First-principles data

Sn6S3Te2Se (Cm) by BLYP (remark: doubtful: it relaxed to a cell whose proportions differ from the given one's by over 8%) -> mean electron mass 0.24 electron masses
HgCd2STe2 (Imm2) by evGW0@r2SCAN -> computed band gap 0.9 eV
HfZrRh6 (P4/mmm) by PBEsol -> volume 15 Å³ per atom
cupric oxide (P42/mmc), on the lattice of AgO by r2SCAN -> resistivity times mean free path, ρλ (in the basal plane) 20.68 10⁻¹⁶ Ω m², resistivity times mean free path, ρλ (along c) 10.79 10⁻¹⁶ Ω m²
ScInGa2N4 (P3m1) by LDA -> computed band gap 1.1 eV
In5N2P2As (R3m) by PBEsol -> density of states within about 0.2 eV of the Fermi level 0.079 states/eV per atom
HfS3 (P21/m) by LDA+U -> volume 19 Å³ per atom
LaSrO4 (Cm), +2.25% biaxial strain in the (100) plane, other dimensions held by WC (remark: doubtful: the average over energy may be far from the value at the Fermi level itself, and can even change the other way) -> density of states within about 0.2 eV of the Fermi level 1.119 states/eV per atom